* ordered PdAl$_{1.75}$In$_{0.25}$ (space group P-43m): TPSS electronic density of states near the Fermi level (within about 0.4 eV) 0.399 states/eV per atom